crystal & symmetry & case & functional & remark & highest optical phonon frequency at Γ [1/cm] \\
\hline
Zr6PtAg & Pm-3 & - & MACE-MPA-0 (machine-learned potential) & without LO-TO splitting & 179 \\
MnFePtGa & F-43m & - & DFT-HSE06 & doubtful; without LO-TO splitting & 261 \\
CaZn3In & I4mm & - & SevenNet-l3i5 (machine-learned potential) & without LO-TO splitting & 172 \\
Cu5Al3 & Cmmm & - & DFT-PBEsol & without LO-TO splitting & 351 \\
PtCuAl2 & I-4m2 & - & DFT-PBEsol & without LO-TO splitting & 364 \\
Ti3Ir2CuGaAl2 & Amm2 & - & SevenNet-l3i5 (machine-learned potential) & without LO-TO splitting & 328 \\
InGaSTe & P-3m1 & - & DFT (LDA) & without LO-TO splitting & 273 \\
AuCuAl2Se4 & I-4 & +3.38% shear strain between [100] and [001] & DFT-HSE06 & without LO-TO splitting & 369 \\